Al (aluminum) (Fm-3m, No. 225), (111) cleavage with Y replacing Al atoms at the fracture plane, 3.63 Y atoms/nm² (1 per 4 primitive surface cells), charge-neutral supercell, cleaved between atomic layers 2.30 Å apart by r2SCAN+rVV10 on r2SCAN geometries (remark: the same calculation in r2SCAN missed its lab check) → relaxed ΔW_sep per Y atom (bulk-to-surface E_seg, negative if embrittling) -0.46 eV, relative change in relaxed W_sep vs. the pure crystal -12.1 %
AlN (aluminum nitride) (P63mc, No. 186), (10-10) cleavage with Y replacing Al atoms at the fracture plane, wurtzite phase, Y areal density 1.62 nm⁻², i.e. 1 per 4 in-plane primitive cells, no net charge, cleavage between atomic layers separated by 1.79 Å, mixed Al/N termination on each side by HSE06 on r2SCAN geometries (remark: not checked against measurements; may depend on the slab's thickness) → relaxed ΔW_sep per Y atom (bulk-to-surface E_seg, negative if embrittling) -2.12 eV, relative change in relaxed W_sep vs. the pure crystal -11.8 %, ideal work of separation to form two relaxed surfaces 4.12 J/m²